Computed values

According to MACE-MPA-0 (machine-learned potential), the nickel aluminum sulfide NiAl2S4 (C2/m) has a bulk modulus B of 76 GPa. According to PBEsol, intermetallic Sc3Pd2Cu (P-3m1) has a bulk modulus B of 115 GPa. According to r2SCAN, intermetallic Ir2PtAl3 (P4/mmm) (on the lattice of Co2PtAl3) has a bulk modulus B of 384 GPa. At the PET-OMAD-S (machine-learned potential) level, AlGaPSb (P-4m2) shows a bulk modulus B of 63 GPa. At the r2SCAN level, intermetallic MnNiSn (F-43m) shows a bulk modulus B of 102 GPa. At the MACE-MPA-0 (machine-learned potential) level, Mn2Co3Ge (P-3m1) shows a bulk modulus B of 188 GPa. At the r2SCAN level, the hafnium tin silicide Hf6SnSi (Pm-3) shows a bulk modulus B of 119 GPa. According to r2SCAN, ScAgIn2 (Fm-3m) has a bulk modulus B of 70 GPa.